Q: What does ωB97M-V//ωB97X-D3(BJ) give for gaseous MnH2 (name: manganese dihydride)?
A: The H 1s character of the vertically ionized orbital is 96 % and the r.m.s. radius of the orbital that loses an electron on vertical ionisation is 1.9 Å.

Q: What does ωB97M-V//ωB97X-D3(BJ) give for gaseous AlH3(AsH3) (name: (arsine)trihydridoaluminium)?
A: The H 1s character of the vertically ionized orbital is 70 %, the Al 3p character of the vertically ionized orbital is 25 %, the contribution from outside the free atoms' occupied shells to the orbital emptied by vertical ionisation is 4 % and the r.m.s. radius of the orbital that loses an electron on vertical ionisation is 1.8 Å.

Q: What does ωB97M-V//ωB97X-D3(BJ) give for gaseous YH(vinyl)2 (name: hydridodivinylyttrium)?
A: The H 1s character of the vertically ionized orbital is 48 %, the C 2p character of the vertically ionized orbital is 30 %, the Y 4d character of the vertically ionized orbital is 11 % and the r.m.s. radius of the orbital that loses an electron on vertical ionisation is 2.1 Å.

Task: estimate the ωB97M-V//ωB97X-D3(BJ) result for gaseous AlH3(PH3) (name: trihydrido(phosphine)aluminium).
Answer: H 1s character of the vertically ionized orbital 70 %, Al 3p character of the vertically ionized orbital 26 %, contribution from outside the free atoms' occupied shells to the orbital emptied by vertical ionisation 4 % and r.m.s. radius of the orbital that loses an electron on vertical ionisation 1.7 Å

Task: estimate the ωB97M-V//ωB97X-D3(BJ) result for gaseous Nb(O)H3 (name: trihydridooxoniobium).
Answer: H 1s character of the vertically ionized orbital 59 %, Nb 4d character of the vertically ionized orbital 31 %, O 2p character of the vertically ionized orbital 6 % and r.m.s. radius of the orbital that loses an electron on vertical ionisation 1.6 Å